{"compound": "NdAl2BO6", "space_group": "R32", "method": "DFT-PBEsol", "remark": "not the ground state", "largest spin moment on one atom [μB]": 2.796}
{"compound": "CuPdOSe", "space_group": "Cm", "method": "DFT (LDA)", "volume [Å³/atom]": 13.8}